Simulation summary

## anatase TiO2, started as C2/c
r²SCAN results
total energy with respect to the anatase phase: 0.000 meV per atom